Calculated properties

Calculations on Hf2AuSb3 in P-4m2 with r2SCAN with spin-orbit coupling yield a mean spin-splitting energy ⟨ΔE⟩ at E_F (r²SCAN) of 85 meV.

Calculations on Hf3W2NiSi3 in Amm2, no. 38 with r2SCAN with spin-orbit coupling yield a mean spin-splitting energy ⟨ΔE⟩ at E_F (r²SCAN) of 113 meV.

Calculations on Sr2Hg2PbBi in P3m1, no. 156 with r2SCAN with spin-orbit coupling yield a mean spin-splitting energy ⟨ΔE⟩ at E_F (r²SCAN) of 193 meV.

With r2SCAN with spin-orbit coupling, we obtain for Pt2PbBi3 in Pm a mean spin-splitting energy ⟨ΔE⟩ at E_F (r²SCAN) of 103 meV.